First-principles data

orthorhombic As3 In5 O2 S1 (Pmm2, No. 25) by PBEsol -> average volume per atom 26.0 Å³/atom
cubic barium aluminum tantalate (Ba2AlTaO6) (Fm-3m, No. 225) by HSE06 -> compression modulus 178 GPa
rhombohedral In3 S2 (R-3m, No. 166), fixed Sc3S2 cell by PBEsol -> density of states N(E) averaged over approximately E_F ± 0.2 eV 0.328 states/eV per atom
rhombohedral Ge2 N4 Zr1 (R3m, No. 160) by PBEsol (remark: doubtful) -> static relative permittivity 30.9